Relaxed structures from a DFT study of interstitial H in amorphous SnO2

They can include metastable forms and reference structures, such as a clean host or a free molecule. Learned potentials proposed many of the starting structures, and made any amorphous part.

A periodic cell (104 O and 52 Sn atoms), relaxed in r2SCAN:
156
Lattice="12.6788 0 0 0 12.6788 0 0 0 12.6788" pbc="T T T"
O 10.494 7.664 0.105
O 8.647 4.757 0.338
O 1.043 10.553 0.325
Sn 2.208 1.496 0.524
O 10.775 2.688 0.746
Sn 4.126 4.017 0.882
Sn 1.93 8.948 1.062
O 11.607 5.661 1.348
O 0.382 7.685 1.257
O 6.088 10.896 1.432
O 9.082 11.805 1.354
O 8.226 9.079 1.467
O 3.748 9.758 1.522
Sn 4.147 11.708 1.515
O 0.776 2.675 1.614
Sn 10.077 4.434 1.599
Sn 0.806 4.703 1.643
O 12.187 12.515 1.639
O 6.79 6.692 1.737
Sn 6.2 8.887 1.68
O 3.529 2.394 1.909
O 2.313 12.645 1.864
O 5.381 0.548 1.968
O 2.748 5.061 2
Sn 7.275 12.555 1.977
Sn 11.731 1.748 2.35
O 5.647 3.865 2.366
O 10.882 8.945 2.386
O 2.678 7.833 2.709
Sn 9.481 10.213 2.744
O 8.606 4.337 2.95
O 11.451 3.729 3.018
Sn 12.031 7.513 2.993
O 7.246 1.655 3.143
O 1.525 10.083 3.097
Sn 0.899 11.928 3.138
Sn 5.16 2.09 3.183
O 9.973 1.399 3.316
Sn 6.776 5.301 3.259
O 0.582 5.778 3.411
O 5.523 8.91 3.605
O 4.119 11.357 3.586
O 7.948 11.509 3.659
O 5.016 6.079 3.832
Sn 2.939 6.154 3.782
Sn 3.401 9.434 3.828
O 10.855 11.262 3.832
O 0.003 0.868 3.893
O 10.637 6.376 4.098
Sn 8.603 2.735 4.226
O 7.456 6.794 4.436
O 8.764 9.199 4.43
O 0.023 8.335 4.629
Sn 11.868 4.707 4.83
Sn 10.152 0.017 4.925
O 4.623 1.413 4.884
O 2.854 4.58 4.88
O 7.136 3.964 5.048
O 1.989 12.555 4.95
O 3.522 7.766 5.093
Sn 9.227 7.366 5.158
Sn 5.573 7.487 5.228
O 0.408 3.156 5.347
O 10.119 3.742 5.357
Sn 7.492 10.55 5.392
Sn 3.97 12.279 5.418
O 8.864 1.411 5.706
Sn 0.792 1.26 5.834
O 3.379 10.273 5.788
O 5.937 11.675 6.021
O 11.427 0.974 6.153
O 6.712 8.904 6.233
O 0.243 5.564 6.265
O 9.101 11.447 6.275
Sn 12.26 8.979 6.384
O 12.534 10.93 6.42
O 2.456 2.313 6.63
Sn 1.824 4.296 6.552
O 5.835 6.013 6.593
O 10.301 8.329 6.649
O 8.925 6.077 6.693
Sn 10.239 2.492 6.953
Sn 7.35 4.766 6.962
O 1.352 8.12 7.063
O 4.652 7.951 7.388
Sn 3.047 9.171 7.447
O 4.042 0.168 7.471
O 2.807 5.712 7.546
O 0.911 0.589 7.777
O 8.434 3.275 7.786
O 11.581 3.576 7.872
O 7.419 0.623 7.997
Sn 5.854 12.102 8.073
O 7.364 10.629 8.281
Sn 0.23 11.473 8.326
Sn 9.022 11.918 8.287
O 9.989 1.128 8.416
Sn 4.524 6.064 8.36
Sn 9.61 7.276 8.39
Sn 6.283 8.858 8.36
Sn 2.763 1.564 8.538
O 5.903 4.504 8.495
O 11.573 6.711 8.479
O 7.665 7.538 8.54
O 12.399 9.261 8.512
O 4.739 10.271 8.503
O 2.147 10.679 8.479
O 10.757 11.142 8.808
O 1.911 3.327 8.896
Sn 0.798 7.521 8.997
O 9.416 5.399 9.203
Sn 11.556 4.834 9.344
Sn 8.397 1.913 9.39
O 2.72 8.079 9.356
O 0.782 5.657 9.704
O 4.331 2.115 9.801
O 5.321 7.469 9.837
Sn 3.433 11.353 9.95
O 2.364 0.282 10.017
O 9.81 8.538 10.015
O 5.331 12.236 10.074
O 3.796 5.065 10.153
Sn 11.389 9.704 10.231
O 8.539 12.641 10.173
Sn 5.382 3.753 10.338
O 6.809 2.245 10.419
O 0.115 11.206 10.396
O 12.535 3.348 10.557
O 9.644 3.021 10.656
Sn 1.865 4.269 10.651
O 12.654 8.135 10.835
O 6.882 4.93 11.038
Sn 8.941 5.114 11.107
Sn 3.938 8.18 11.13
O 10.984 5.429 11.237
O 3.754 10.122 11.379
Sn 5.531 1.009 11.488
O 7.983 10.222 11.537
Sn 11.354 2.187 11.555
O 8.107 7.031 11.583
O 10.701 0.347 11.832
O 10.678 10.492 12.001
Sn 8.907 11.915 11.974
O 0.533 1.029 12.108
Sn 9.037 8.706 12.143
O 2.61 3.245 12.231
O 5.259 2.89 12.259
Sn 12.156 6.787 12.264
O 2.509 7.691 12.317
O 0.927 5.293 12.369
Sn 12.379 11.822 12.359
O 3.859 0.229 12.466
Sn 6.464 6.331 12.462
O 5.625 8.208 12.524
O 7.215 0.379 12.609
O 4.657 5.629 12.633

A periodic cell (1 H, 104 O and 52 Sn atoms, charge -1), relaxed in r2SCAN:
157
Lattice="12.6788 0 0 0 12.6788 0 0 0 12.6788" pbc="T T T"
O 10.528 7.835 0.162
O 8.718 4.792 0.342
O 0.991 10.586 0.349
Sn 2.207 1.502 0.517
O 10.805 2.721 0.746
Sn 4.133 4.056 0.854
Sn 1.888 9 1.133
O 11.624 5.71 1.425
O 0.255 7.836 1.351
O 8.237 9.101 1.377
O 9.029 11.866 1.353
O 3.733 9.793 1.529
H 10.997 10.021 1.501
O 6.112 10.922 1.533
O 0.789 2.664 1.609
Sn 10.108 4.441 1.635
Sn 4.16 11.732 1.559
O 12.17 12.546 1.626
Sn 0.846 4.676 1.654
O 6.786 6.711 1.705
Sn 6.244 8.908 1.693
O 3.533 2.428 1.881
O 2.314 12.667 1.88
O 5.378 0.569 2.024
O 2.785 5.088 1.978
Sn 7.294 12.617 2.037
Sn 11.722 1.757 2.366
O 5.63 3.928 2.351
Sn 9.707 10.046 2.624
O 2.686 7.839 2.731
O 11.497 3.716 3.041
O 8.639 4.385 2.974
O 7.219 1.796 3.088
Sn 12.056 7.288 3.097
O 10.238 8.098 3.122
O 1.544 10.108 3.087
Sn 0.875 11.934 3.116
Sn 5.136 2.152 3.185
Sn 6.802 5.338 3.245
O 9.944 1.412 3.298
O 0.713 5.716 3.431
O 5.524 8.93 3.603
O 4.12 11.367 3.621
Sn 2.975 6.145 3.796
O 5.053 6.115 3.836
Sn 3.416 9.437 3.848
O 8.015 11.871 3.827
O 0.019 0.873 3.876
O 10.884 11.183 3.902
Sn 8.584 2.755 4.237
O 8.558 9.368 4.305
O 10.831 6.135 4.369
O 7.505 6.848 4.389
O 0.073 8.405 4.546
Sn 9.961 12.626 4.842
O 4.608 1.439 4.879
O 2.951 4.527 4.854
Sn 9.342 7.479 4.908
O 7.148 4.019 5.049
Sn 11.895 4.571 4.987
O 1.969 12.533 4.964
O 3.559 7.766 5.112
Sn 5.628 7.521 5.226
O 0.472 3.07 5.346
Sn 7.43 10.641 5.346
O 10.109 3.655 5.379
Sn 3.944 12.31 5.436
O 8.782 1.399 5.7
O 3.369 10.277 5.802
Sn 0.723 1.173 5.854
O 11.341 0.897 6.086
O 5.89 11.723 6.053
O 6.654 8.993 6.248
O 0.374 5.462 6.323
Sn 12.284 9 6.323
O 9.046 11.427 6.327
O 12.61 10.935 6.411
Sn 1.945 4.225 6.548
O 10.319 8.392 6.519
O 2.47 2.236 6.643
O 5.881 6.058 6.597
O 8.944 6.18 6.598
Sn 10.201 2.404 6.945
Sn 7.423 4.839 6.95
O 1.352 8.114 7.048
O 4.648 7.959 7.435
O 4.014 0.162 7.502
O 2.899 5.671 7.514
Sn 3.043 9.171 7.454
O 0.846 0.599 7.815
O 8.427 3.282 7.779
O 11.51 3.585 7.83
O 7.4 0.643 8.019
Sn 5.835 12.122 8.102
Sn 9.594 7.298 8.272
Sn 0.214 11.459 8.329
Sn 8.995 11.917 8.314
Sn 4.567 6.085 8.373
O 11.56 6.72 8.403
Sn 6.278 8.887 8.364
O 7.328 10.658 8.364
O 9.98 1.116 8.452
O 5.95 4.547 8.509
O 7.647 7.551 8.54
O 12.382 9.263 8.483
O 4.715 10.282 8.52
O 2.133 10.676 8.488
Sn 2.753 1.554 8.557
O 10.747 11.144 8.786
O 1.9 3.321 8.887
Sn 0.768 7.529 8.977
O 9.402 5.431 9.175
Sn 11.528 4.857 9.306
Sn 8.385 1.939 9.396
O 2.688 8.073 9.374
O 0.766 5.662 9.672
O 4.329 2.127 9.799
O 5.303 7.475 9.896
O 2.355 0.282 10.037
O 9.799 8.526 9.956
Sn 3.417 11.346 9.955
O 3.784 5.059 10.143
O 5.304 12.248 10.094
Sn 11.365 9.706 10.2
O 8.52 12.675 10.193
Sn 5.386 3.771 10.326
O 6.801 2.267 10.429
O 0.105 11.2 10.391
O 12.508 3.392 10.546
O 9.645 3.058 10.648
Sn 1.848 4.285 10.632
O 12.624 8.139 10.821
O 6.889 4.935 11.07
Sn 8.947 5.143 11.099
O 10.978 5.521 11.216
Sn 3.882 8.177 11.169
O 3.718 10.124 11.391
Sn 5.513 1.028 11.495
O 7.947 10.251 11.482
Sn 11.352 2.207 11.553
O 8.117 7.046 11.574
O 10.676 0.382 11.832
O 10.623 10.542 11.912
Sn 8.845 11.945 11.999
O 0.524 1.045 12.091
Sn 9.018 8.743 12.082
O 5.24 2.922 12.245
O 2.579 3.276 12.225
Sn 12.136 6.847 12.311
Sn 12.334 11.842 12.342
O 0.894 5.335 12.397
Sn 6.438 6.392 12.424
O 2.433 7.739 12.368
O 3.857 0.251 12.492
O 5.602 8.258 12.54
O 7.149 0.403 12.62
O 4.631 5.68 12.588

A periodic cell (1 H, 104 O and 52 Sn atoms, charge -1), relaxed in HSE06:
157
Lattice="12.6788 0 0 0 12.6788 0 0 0 12.6788" pbc="T T T"
O 10.528 7.852 0.185
O 8.753 4.771 0.338
O 0.97 10.581 0.341
Sn 2.212 1.517 0.522
O 10.82 2.708 0.761
Sn 4.154 4.044 0.853
Sn 1.874 9.012 1.128
O 9.01 11.897 1.337
O 11.627 5.691 1.422
O 0.252 7.834 1.363
O 8.225 9.101 1.398
O 3.699 9.821 1.518
H 10.913 10.044 1.496
O 6.094 10.917 1.518
O 0.794 2.684 1.623
Sn 10.124 4.422 1.637
Sn 0.87 4.69 1.633
Sn 4.162 11.738 1.551
O 12.199 12.556 1.633
O 6.794 6.688 1.696
Sn 6.244 8.913 1.677
O 2.33 0.003 1.872
O 3.554 2.426 1.876
O 5.382 0.551 2.049
O 2.806 5.092 1.958
Sn 7.283 12.604 2.025
Sn 11.735 1.751 2.378
O 5.642 3.913 2.359
O 2.677 7.858 2.725
Sn 9.681 10.039 2.67
O 11.48 3.7 3.048
O 8.641 4.36 2.959
O 7.223 1.776 3.099
Sn 12.067 7.284 3.111
O 1.539 10.125 3.096
Sn 0.917 11.958 3.113
Sn 5.149 2.142 3.183
Sn 6.822 5.329 3.23
O 10.263 8.113 3.167
O 9.96 1.413 3.315
O 0.722 5.717 3.396
O 5.508 8.902 3.557
O 4.107 11.359 3.619
Sn 3.006 6.16 3.749
O 5.076 6.1 3.824
Sn 3.413 9.44 3.837
O 7.997 11.829 3.802
O 0.016 0.851 3.886
O 10.837 11.187 3.921
Sn 8.589 2.748 4.232
O 10.835 6.121 4.361
O 7.524 6.833 4.382
O 8.559 9.348 4.35
O 0.077 8.375 4.572
O 2.956 4.55 4.801
O 4.585 1.432 4.858
Sn 9.356 7.462 4.923
Sn 9.966 12.641 4.856
O 7.17 4.025 5.045
Sn 11.886 4.546 4.964
O 1.977 12.556 4.968
O 3.587 7.758 5.076
Sn 5.643 7.511 5.192
O 0.482 3.057 5.31
O 10.111 3.649 5.384
Sn 7.436 10.648 5.354
Sn 3.944 12.303 5.43
O 8.786 1.407 5.694
O 3.353 10.264 5.795
Sn 0.721 1.178 5.864
O 5.889 11.73 6.04
O 11.339 0.921 6.087
O 6.595 9.012 6.218
O 0.366 5.428 6.289
Sn 12.289 8.974 6.341
O 9.029 11.453 6.329
O 12.604 10.899 6.43
Sn 1.954 4.237 6.467
O 10.339 8.358 6.531
O 5.9 6.085 6.6
O 8.929 6.188 6.616
O 2.441 2.271 6.682
Sn 7.419 4.842 6.939
Sn 10.191 2.415 6.954
O 1.343 8.101 7.081
O 4.615 7.949 7.445
Sn 3.027 9.165 7.448
O 4.017 0.171 7.485
O 2.929 5.587 7.51
O 0.855 0.567 7.798
O 8.416 3.288 7.779
O 11.48 3.586 7.865
O 7.397 0.638 8.036
Sn 5.833 12.131 8.081
Sn 9.595 7.296 8.293
Sn 6.257 8.893 8.324
O 7.312 10.665 8.337
Sn 0.214 11.444 8.327
Sn 8.986 11.918 8.32
O 9.957 1.117 8.439
Sn 4.563 6.083 8.374
O 11.559 6.718 8.425
O 5.958 4.575 8.512
O 7.664 7.618 8.531
O 12.377 9.258 8.504
O 4.713 10.286 8.491
O 2.131 10.658 8.485
Sn 2.763 1.563 8.573
O 10.731 11.134 8.777
O 1.875 3.262 8.989
Sn 0.754 7.54 9.019
O 9.402 5.442 9.195
Sn 11.532 4.864 9.325
Sn 8.384 1.94 9.395
O 2.671 8.069 9.385
O 0.773 5.659 9.672
O 4.362 2.127 9.777
O 5.284 7.486 9.883
Sn 3.436 11.337 9.915
O 2.385 0.264 10.017
O 9.814 8.519 9.978
O 3.792 5.05 10.138
O 5.301 12.256 10.066
O 8.542 0 10.197
Sn 11.355 9.72 10.207
Sn 5.395 3.776 10.319
O 6.809 2.274 10.426
O 0.085 11.217 10.377
O 12.475 3.424 10.596
O 9.635 3.053 10.654
Sn 1.849 4.294 10.652
O 12.607 8.143 10.843
O 6.896 4.939 11.08
Sn 8.948 5.144 11.108
O 10.969 5.551 11.215
Sn 3.879 8.192 11.154
O 3.74 10.13 11.35
Sn 5.508 1.03 11.47
O 7.977 10.25 11.504
Sn 11.335 2.213 11.562
O 8.123 7.043 11.606
O 10.688 0.392 11.835
O 10.641 10.564 11.914
Sn 8.846 11.953 12.002
O 0.539 1.048 12.105
Sn 9.023 8.739 12.1
O 5.228 2.917 12.22
O 2.571 3.297 12.251
Sn 12.117 6.853 12.327
Sn 12.341 11.857 12.341
O 0.895 5.364 12.398
Sn 6.436 6.391 12.427
O 2.453 7.77 12.371
O 3.869 0.277 12.505
O 5.595 8.245 12.55
O 7.12 0.388 12.602
O 4.65 5.657 12.589

A periodic cell (1 H, 104 O and 52 Sn atoms, charge +1), relaxed in r2SCAN:
157
Lattice="12.6788 0 0 0 12.6788 0 0 0 12.6788" pbc="T T T"
O 10.458 7.859 0.208
O 8.692 4.787 0.328
O 1.079 10.584 0.302
Sn 2.229 1.508 0.505
O 10.805 2.706 0.747
Sn 4.143 4.03 0.88
Sn 1.92 8.975 1.091
O 0.224 7.898 1.308
O 11.573 5.752 1.429
O 6.099 10.932 1.431
O 9.049 11.639 1.398
O 3.807 9.766 1.468
Sn 4.157 11.747 1.549
O 0.805 2.636 1.638
Sn 10.093 4.43 1.612
Sn 5.89 8.953 1.628
O 8.047 8.981 1.635
O 12.213 12.508 1.634
Sn 0.819 4.664 1.663
O 6.853 6.659 1.711
O 3.544 2.401 1.896
H 8.26 8.065 1.905
O 2.328 12.67 1.863
O 5.401 0.564 1.999
O 2.766 5.066 1.98
Sn 7.298 12.569 2.029
Sn 11.743 1.735 2.352
O 5.664 3.872 2.359
O 2.701 7.854 2.696
Sn 9.368 10.168 2.902
O 11.512 3.718 3
O 8.636 4.315 2.958
Sn 12.009 7.37 3.035
O 10.226 8.319 3.047
O 1.572 10.113 3.049
Sn 0.936 11.952 3.135
O 7.248 1.678 3.157
Sn 5.156 2.118 3.197
O 9.975 1.362 3.295
Sn 6.809 5.295 3.252
O 0.669 5.759 3.404
O 5.44 8.901 3.584
O 4.102 11.349 3.603
O 7.94 11.578 3.738
Sn 2.961 6.148 3.76
O 5.049 6.095 3.802
O 10.848 11.154 3.829
O 12.582 0.779 3.94
Sn 3.369 9.427 3.899
Sn 8.612 2.713 4.245
O 10.76 6.183 4.231
O 7.507 6.832 4.367
O 0.064 8.409 4.519
O 8.566 9.289 4.589
O 2.954 4.556 4.847
O 4.598 1.441 4.889
Sn 11.896 4.614 4.895
O 1.996 12.586 4.927
Sn 10.209 12.676 4.905
O 7.161 3.978 5.047
Sn 9.332 7.431 4.966
O 3.523 7.736 5.104
Sn 5.601 7.491 5.197
O 0.493 3.104 5.261
O 10.146 3.663 5.362
Sn 3.964 12.306 5.434
Sn 7.46 10.647 5.545
O 8.886 1.371 5.703
O 3.35 10.287 5.814
Sn 0.792 1.241 5.862
O 5.911 11.785 6.054
O 11.437 0.945 6.201
O 6.522 8.993 6.241
O 0.323 5.5 6.266
Sn 12.31 8.979 6.316
O 9.168 11.478 6.301
O 12.59 10.93 6.377
Sn 1.911 4.272 6.502
O 10.373 8.326 6.542
O 5.879 6.049 6.592
O 8.934 6.14 6.6
O 2.466 2.3 6.664
Sn 7.395 4.798 6.947
Sn 10.228 2.459 6.981
O 1.36 8.096 7.038
O 4.602 7.922 7.43
O 4.02 0.169 7.5
Sn 3.039 9.165 7.468
O 2.835 5.66 7.561
O 0.932 0.584 7.796
O 8.433 3.269 7.786
O 11.569 3.588 7.857
O 7.426 0.634 8.028
Sn 5.841 12.137 8.115
O 7.377 10.643 8.173
Sn 9.617 7.259 8.257
Sn 6.25 8.852 8.336
Sn 0.252 11.467 8.294
Sn 9.049 11.928 8.3
Sn 4.546 6.047 8.36
O 11.576 6.711 8.435
O 10.002 1.131 8.472
O 5.935 4.512 8.494
O 7.695 7.602 8.536
O 12.429 9.268 8.48
O 4.747 10.283 8.514
O 2.16 10.679 8.491
Sn 2.775 1.557 8.576
O 10.802 11.161 8.783
O 1.899 3.285 8.963
Sn 0.776 7.511 8.979
O 9.418 5.406 9.164
Sn 11.549 4.851 9.338
Sn 8.39 1.906 9.405
O 2.678 8.071 9.374
O 0.772 5.662 9.71
O 4.389 2.086 9.773
O 5.314 7.45 9.847
O 9.848 8.575 9.91
Sn 3.44 11.336 9.981
O 2.396 0.277 10.063
O 5.359 12.213 10.121
O 3.799 5.056 10.162
Sn 11.448 9.739 10.191
O 8.547 12.598 10.196
Sn 5.383 3.739 10.327
O 0.152 11.234 10.382
O 6.839 2.244 10.476
O 12.495 3.407 10.591
O 9.647 3.032 10.656
Sn 1.854 4.288 10.662
O 12.615 8.136 10.836
O 6.885 4.901 11.052
Sn 8.936 5.072 11.072
Sn 3.888 8.126 11.123
O 10.945 5.544 11.225
O 3.759 10.073 11.375
Sn 5.564 1.001 11.52
O 8.109 6.999 11.516
Sn 11.355 2.186 11.558
O 7.924 10.199 11.632
Sn 9.076 8.675 11.841
O 10.694 0.358 11.89
O 10.669 10.513 11.928
Sn 8.92 11.887 12.01
O 0.538 1.054 12.092
O 5.238 2.885 12.251
O 2.585 3.287 12.252
Sn 12.092 6.853 12.324
Sn 12.404 11.844 12.338
O 0.856 5.336 12.424
O 2.466 7.691 12.358
O 3.882 0.231 12.483
Sn 6.482 6.317 12.458
O 5.604 8.181 12.487
O 4.662 5.648 12.632
O 7.276 0.388 12.66

A periodic cell (1 H, 104 O and 52 Sn atoms, charge +1), relaxed in HSE06:
157
Lattice="12.6788 0 0 0 12.6788 0 0 0 12.6788" pbc="T T T"
O 10.459 7.909 0.208
O 8.732 4.715 0.298
O 1.056 10.582 0.295
Sn 2.223 1.536 0.513
O 10.825 2.692 0.763
Sn 4.165 4.012 0.89
Sn 1.904 8.989 1.085
O 0.217 7.899 1.32
O 11.554 5.748 1.426
O 3.778 9.821 1.433
O 6.056 10.994 1.358
O 9.011 11.617 1.406
O 0.806 2.664 1.649
Sn 10.103 4.41 1.607
Sn 0.836 4.687 1.648
Sn 5.83 9.056 1.584
Sn 4.136 11.793 1.55
O 12.241 12.528 1.639
O 6.999 6.537 1.706
O 7.941 8.97 1.727
O 2.321 0.018 1.86
O 3.555 2.402 1.903
O 5.401 0.57 2.034
O 2.781 5.077 1.956
H 8.083 8.027 1.95
Sn 7.288 12.569 2.024
Sn 11.759 1.737 2.365
O 5.672 3.85 2.385
O 2.694 7.886 2.684
Sn 9.3 10.145 2.94
O 11.503 3.711 3
O 8.657 4.27 2.951
Sn 11.994 7.374 3.04
O 10.207 8.323 3.076
O 1.573 10.137 3.056
Sn 0.957 11.973 3.137
O 7.26 1.655 3.18
Sn 5.164 2.115 3.216
O 9.999 1.364 3.314
Sn 6.847 5.264 3.254
O 0.666 5.768 3.369
O 5.399 8.886 3.52
O 4.085 11.352 3.602
Sn 3.006 6.171 3.698
O 7.827 11.489 3.707
O 5.084 6.096 3.759
O 10.768 11.169 3.822
Sn 3.363 9.435 3.898
O 12.566 0.75 3.958
Sn 8.633 2.699 4.245
O 10.767 6.182 4.237
O 7.524 6.821 4.366
O 0.042 8.406 4.524
O 8.585 9.285 4.673
O 2.979 4.588 4.783
Sn 10.257 0.018 4.924
O 4.574 1.44 4.888
Sn 11.897 4.596 4.864
O 2.003 12.616 4.93
O 7.191 3.979 5.045
Sn 9.342 7.424 4.974
Sn 5.622 7.482 5.146
O 3.553 7.725 5.065
O 0.523 3.094 5.202
O 10.165 3.659 5.369
Sn 3.961 12.303 5.434
Sn 7.459 10.657 5.575
O 8.918 1.382 5.705
O 3.326 10.277 5.808
Sn 0.804 1.258 5.88
O 5.902 11.797 6.048
O 11.457 0.979 6.217
O 0.323 5.466 6.229
O 6.448 9.014 6.199
Sn 12.315 8.954 6.327
O 9.162 11.519 6.291
Sn 1.932 4.292 6.404
O 12.59 10.895 6.394
O 5.893 6.075 6.585
O 8.916 6.148 6.613
O 10.401 8.284 6.553
O 2.429 2.344 6.716
Sn 7.39 4.802 6.94
Sn 10.222 2.479 6.996
O 1.348 8.077 7.062
O 4.567 7.911 7.438
O 4.021 0.178 7.492
Sn 3.02 9.149 7.459
O 2.868 5.558 7.565
O 0.961 0.548 7.782
O 8.421 3.274 7.787
O 11.549 3.589 7.897
O 7.427 0.627 8.045
O 7.374 10.65 8.099
Sn 5.84 12.148 8.095
Sn 9.622 7.25 8.26
Sn 6.229 8.85 8.284
Sn 0.265 11.451 8.291
Sn 9.052 11.93 8.293
Sn 4.543 6.045 8.359
O 9.983 1.132 8.459
O 5.944 4.541 8.496
O 11.58 6.707 8.455
O 7.72 7.681 8.523
O 12.435 9.265 8.498
O 4.762 10.29 8.487
O 2.167 10.65 8.491
Sn 2.785 1.557 8.602
O 10.799 11.152 8.763
Sn 0.761 7.52 9.02
O 1.866 3.198 9.101
O 9.419 5.413 9.171
Sn 8.389 1.896 9.405
Sn 11.559 4.859 9.361
O 2.665 8.055 9.382
O 4.426 2.086 9.75
O 0.785 5.657 9.708
O 5.303 7.46 9.825
O 9.868 8.575 9.907
Sn 3.473 11.313 9.943
O 2.44 0.243 10.051
O 5.368 12.22 10.1
O 3.808 5.051 10.166
Sn 11.448 9.759 10.192
O 8.574 12.58 10.197
Sn 5.392 3.745 10.323
O 0.138 11.256 10.369
O 6.848 2.245 10.475
O 9.643 3.019 10.648
O 12.456 3.45 10.656
Sn 1.858 4.302 10.691
O 12.598 8.144 10.854
O 6.89 4.895 11.063
Sn 8.936 5.054 11.064
Sn 3.897 8.12 11.111
O 10.93 5.588 11.215
O 3.81 10.06 11.329
Sn 5.563 1.004 11.5
O 8.117 6.973 11.533
Sn 11.339 2.19 11.57
O 7.949 10.181 11.668
Sn 9.079 8.647 11.801
O 10.695 0.368 11.909
O 10.684 10.545 11.912
Sn 8.922 11.881 12.021
O 0.546 1.06 12.103
O 5.224 2.879 12.229
O 2.577 3.317 12.289
Sn 12.065 6.866 12.34
Sn 12.406 11.86 12.337
O 0.849 5.373 12.431
O 2.49 7.725 12.362
O 3.888 0.275 12.5
Sn 6.51 6.285 12.5
O 5.602 8.135 12.528
O 7.273 0.388 12.653
O 4.698 5.621 12.658

A periodic cell (1 H, 104 O and 52 Sn atoms, charge +1), relaxed in r2SCAN:
157
Lattice="12.6788 0 0 0 12.6788 0 0 0 12.6788" pbc="T T T"
Sn 9.177 8.588 0.203
O 8.565 4.434 0.315
O 1.197 10.636 0.412
Sn 2.265 1.506 0.496
O 10.892 2.761 0.747
Sn 4.139 4.061 0.855
Sn 1.939 8.933 1.067
O 0.24 7.866 1.211
O 10.995 6.196 1.342
O 6.056 10.92 1.371
O 9.065 11.753 1.374
O 3.804 9.726 1.513
Sn 4.146 11.719 1.504
Sn 10.049 4.476 1.566
O 12.258 12.525 1.632
O 0.882 2.561 1.734
O 6.656 6.676 1.736
Sn 5.94 8.912 1.667
O 7.966 9.078 1.75
O 2.375 0.013 1.885
O 5.388 0.573 1.921
O 3.566 2.425 1.854
Sn 0.853 4.569 1.851
Sn 7.266 12.548 1.94
O 2.779 5.067 2.034
O 10.455 8.83 1.95
Sn 11.77 1.73 2.328
O 5.656 3.886 2.341
O 2.673 7.845 2.708
Sn 11.792 7.49 2.848
Sn 9.392 10.272 2.848
O 11.601 3.872 2.888
O 8.625 4.369 2.969
O 7.271 1.659 3.093
Sn 5.187 2.105 3.146
O 1.54 10.085 3.133
Sn 0.965 11.951 3.126
O 10.026 1.457 3.303
Sn 6.764 5.312 3.254
O 0.486 5.898 3.361
O 5.439 8.897 3.64
O 4.135 11.361 3.57
O 7.895 11.516 3.693
Sn 2.951 6.182 3.797
O 10.839 11.263 3.8
O 12.609 0.801 3.938
O 4.998 6.052 3.896
Sn 3.38 9.451 3.864
O 10.559 6.345 4.124
Sn 8.598 2.734 4.204
O 7.426 6.816 4.42
O 12.127 8.614 4.421
O 8.822 9.22 4.513
O 2.709 4.57 4.81
Sn 11.843 4.751 4.843
Sn 10.228 0.047 4.924
O 4.684 1.419 4.855
O 2.019 12.575 4.911
O 7.114 3.945 5.029
O 3.471 7.764 5.116
Sn 9.183 7.346 5.177
Sn 5.553 7.495 5.248
O 10.136 3.722 5.313
O 0.352 3.156 5.361
Sn 4.004 12.3 5.397
Sn 7.54 10.568 5.477
O 8.884 1.407 5.677
Sn 0.788 1.238 5.834
O 3.391 10.293 5.785
O 5.956 11.659 6.037
O 11.435 0.986 6.205
O 6.772 8.865 6.242
O 0.235 5.601 6.256
Sn 12.182 8.998 6.339
O 9.188 11.455 6.29
O 12.493 10.928 6.444
O 2.472 2.27 6.536
Sn 1.787 4.261 6.545
O 5.823 6.01 6.602
O 8.851 6.037 6.704
O 10.283 8.236 6.665
Sn 10.229 2.506 6.958
Sn 7.29 4.7 6.954
O 1.283 8.139 6.952
O 4.654 7.965 7.34
O 4.089 0.163 7.447
Sn 3.018 9.151 7.4
O 2.765 5.715 7.51
O 0.953 0.518 7.752
O 8.421 3.258 7.792
O 11.538 3.643 7.86
O 7.469 0.577 8.018
Sn 5.893 12.074 8.088
O 7.419 10.594 8.245
Sn 4.492 6.06 8.326
Sn 9.568 7.196 8.333
Sn 6.285 8.832 8.342
Sn 9.126 11.875 8.315
O 10.006 1.135 8.427
Sn 0.214 11.416 8.382
Sn 2.788 1.511 8.456
O 5.857 4.465 8.464
O 12.353 9.206 8.546
O 4.774 10.263 8.505
O 2.162 10.643 8.457
O 11.544 6.674 8.588
O 1.876 3.291 8.718
O 7.638 7.504 8.681
Sn 0.792 7.456 8.92
O 10.88 11.254 8.965
O 2.724 7.999 9.249
O 9.411 5.401 9.281
Sn 8.412 1.86 9.4
Sn 11.529 4.796 9.421
O 9.738 8.901 9.504
O 4.275 2.163 9.785
O 0.781 5.622 9.823
O 5.274 7.431 9.808
Sn 3.432 11.331 9.936
O 2.386 0.275 9.98
O 3.773 5.036 10.094
H 8.981 9.053 10.113
O 5.333 12.242 10.076
O 8.559 12.546 10.197
Sn 5.394 3.761 10.327
O 6.819 2.25 10.409
Sn 11.479 9.547 10.431
O 12.585 3.304 10.512
Sn 1.924 4.137 10.497
O 0.258 11.076 10.451
O 9.68 3.012 10.616
O 0.247 8.062 10.815
O 6.88 5.053 10.959
Sn 3.867 8.121 11.083
Sn 8.93 5.046 11.171
O 3.702 10.062 11.342
O 10.974 5.338 11.352
Sn 5.577 0.995 11.504
Sn 11.374 2.211 11.555
O 8.37 9.955 11.67
O 10.728 8.068 11.824
O 10.742 0.4 11.865
O 8.322 6.97 12.003
Sn 9.046 11.822 11.979
O 0.6 1.06 12.092
O 10.866 10.625 12.095
O 5.256 2.897 12.231
O 2.57 3.312 12.214
Sn 12.201 6.773 12.257
Sn 12.499 11.849 12.338
O 3.871 0.226 12.439
Sn 6.45 6.381 12.44
O 2.527 7.615 12.375
O 4.65 5.624 12.528
O 5.593 8.223 12.458
O 7.263 0.32 12.573
O 0.664 5.187 12.677
